Simulation summary

Formula & Space group & Functional & Volume [Å³ per atom] \\
\hline
HfSn3O8 & P-4m2, tetragonal & SevenNet-l3i5+D3(BJ) (machine-learned potential) & 14.0 \\
Li2AgAuTiS4 & I222 & LDA & 19.2 \\
ordered Hg0.25Zn0.75Te0.5S0.5 & Cm, monoclinic & AM05 & 25.1 \\
Ge3SSe2 & C2/m & PBEsol & 20.7 \\